crystal & system & method & remark & result \\
\hline
amorphous oxide of Ga and Zn in the atomic ratio 1:5 & Zn atom (neighbours O at 1.91, 1.95 and 2.06 Å; nearest metal Zn at 2.55 Å; 2.67 Å from the defect) with the most spin in its sphere at an O vacancy holding one H (charge 0; as H on metal; the missing O was bonded to 1 Ga and 2 Zn; nearest metals Ga at 1.6 Å, Zn at 2.1 Å, Zn at 2.9 Å, Zn at 3.1 Å and Zn at 3.5 Å) & HSE06 on r2SCAN geometries & a learned potential made the glass; this form is never the stable one in HSE06 & s-projected atomic spin population (PAW sphere) 0.081 electrons; p-projected spin density integrated over the atomic PAW sphere 0.074 electrons; l = 2 spin population in the atom's PAW augmentation sphere 0.001 electrons \\
α-cristobalite SiO2(101) with 4.9 single silanols per nm² & F atom (bonded to Si of the surface) of reacted PF5 (split into F4HOP (with OH from the slab, with no bond to the surface) and F (on Si)), coverage 0.61 per nm² & PBEsol ΔSCF on r2SCAN+rVV10 geometries & its lab check passed, but had no case like this; other products may be lower & E$_B$(F 1s) (adsorbate-free surface E$_{vac}$ = 0, calibrated to one experimental line) 692.34 eV \\
Al(N(CH3)2)2(CH3) adsorbed on Al-terminated γ-TiAl(110) & - & optB88-vdW//rev-vdW-DF2 & the same calculation in rev-vdW-DF2 missed its lab check on binding energies & harmonic free energy of adsorption at 10 Pa and 200 °C -1.03 eV; harmonic free energy of adsorption at 10 Pa and 300 °C -0.70 eV; harmonic free energy of adsorption at 10 Pa and 400 °C -0.36 eV \\
clean tungsten (110) surface & reaction HfCp(NMe2)3 → C11H22HfN3* + H* (by C-H scission; HfCp(NMe2)3 = (cyclopentadienyl)tris(dimethylamido)hafnium) at a full inhibitor layer of butanoic acid (bound by nPrCOOH → C4H7O* + O* + ½ H2; 4.0 per nm²), less one molecule per cell,, cell footprint 1.48 nm², gas pressure set to 10 Pa & transition-state theory on rev-vdW-DF2//r2SCAN+rVV10 & not checked against measurements; with estimated vibrations & activation energy for reaction out of the adsorbed state from the Arrhenius equation at 250 °C 0.91 eV; base-10 logarithm of the unimolecular rate constant from the adsorbed state in s⁻¹ at 250 °C 4.3; log10 k$_r$ (reverse reaction, k$_r$ in s⁻¹) at 250 °C 5.0; lg of the reactive collision probability at the surface at 250 °C -5.5 \\
the reaction 3 IrCp(CO)2(g) + 10 SiH3Cl(g) → Ir3Si5(s) + 3 CpH(g) + 5 SiCl2(g) + 6 CO(g) + 27/2 H2(g) & - & rev-vdW-DF2 & this method missed its lab check, putting depositions too far uphill & reaction energy (electronic) 4.27 eV; Gibbs reaction energy at 200 °C, all gases at 1 bar each -5.11 eV; Gibbs reaction energy at 300 °C, all gases at 1 bar each -6.88 eV; Gibbs reaction energy at 400 °C, all gases at 1 bar each -8.66 eV \\
Si(100)-(2×1), with one H on each dimer atom & MoO2Cl2 adsorbed on a full inhibitor layer of butylphosphonic acid (bound by BuPO3H2 + H* → PC4H10O3* + H2; 5.1 per nm²), 1.18 nm² cell, gas at 10 Pa & transition-state theory on optB88-vdW//r2SCAN+rVV10 & not checked against measurements; with estimated vibrations & log10 of the equilibrium site occupancy (fraction of sites) by the intact molecule at 400 °C, neglecting reactions -9.2 \\
gaseous WO2F & name: fluorodioxotungsten & ωB97M-V//ωB97X-D3(BJ) & - & W 5d weight in the excess-electron MO of the relaxed anion 56 %; W 6s weight in the excess-electron MO of the relaxed anion 40 %; r.m.s. radius of the attached electron's orbital in the geometry-optimised anion 1.6 Å \\
isolated neutral Ge–Se diatomic system & lowest potential curve found, separated-atom asymptote set to zero & scalar-relativistic Hartree-Fock & not checked against measurements & interaction energy at a separation of 0.6 Å 976.7 eV; interaction energy at a separation of 0.7 Å 558.2 eV; interaction energy at a separation of 0.8 Å 316.2 eV; interaction energy at a separation of 0.9 Å 188.5 eV; interaction energy at a separation of 1 Å 117.4 eV; interaction energy at a separation of 1.1 Å 75.08 eV \\
amorphous InGaZnO4 & O atom (bonded to 2 In and 2 Zn; 2.70 Å from the defect) at an O vacancy (charge 0; the missing O was bonded to 3 In and 1 Zn; nearest metals In at 1.7 Å, Zn at 1.7 Å, In at 2.3 Å, In at 2.6 Å and Ga at 3.6 Å) & r²SCAN & not checked against measurements; a learned potential made the glass; with the core hole its sign may differ & initial-state O 1s core-level shift (CLS) from the mean O binding energy in the defect-free film 0.59 eV; O 1s binding energy shift without final-state effects, relative to the same atom in the absence of the defect 0.30 eV \\
aqueous reaction CH3COOH + In(OH)2(OIn(OH)2(H2O))(H2O) → In(OH)2(OC(O)(CH3))(H2O) + In(OH)3(H2O) & 1 M undissociated species in pure water, implicit solvent only & PBE0-D3(BJ)/SMD//B3LYP-D4 & checked against only a few measurements & Gibbs free energy of reaction at 25 °C 9.1 kJ/mol \\
bare Ru(0001) & C atom (in C4H11OSi; bonded to 3 H and C) of reacted SiMe3(OEt) (split into C4H11OSi (on Ru) and CH3 (on Ru)), coverage 0.99 per nm² & r2SCAN+rVV10 & other products may be lower & d(C–H) 1.09 Å; d_C-C 1.51 Å; height relative to the topmost heavy atom of the surface before adsorption 4.1 Å \\
gas-phase reaction MoCpH(CO)3 + NH3 → MoH(NH2)(CO)3 + CpH & - & ωB97M-V//PBE0-D3(BJ) & not checked against measurements & ΔH$_{rxn}$ at 298 K 239.4 kJ/mol; reaction Gibbs energy, Δ$_r$G, at T = 298 K and p = 1 bar 229 kJ/mol; reaction Gibbs energy, Δ$_r$G, at T = 500 K and p = 1 bar 221 kJ/mol; reaction Gibbs energy, Δ$_r$G, at T = 700 K and p = 1 bar 213 kJ/mol \\